Simulation summary

| formula | symmetry | case | functional | remark | HSE06 valence band offset (hole barrier) from InP [eV] |
|---|---|---|---|---|---|
| strontium neodymium cobalt oxide SrNdCoO4 | I4mm | (110) slab | band alignment (HSE06, as a correction to r²SCAN) | about 0.6 eV less on a face of like energy; 4f levels left out | 1.08 |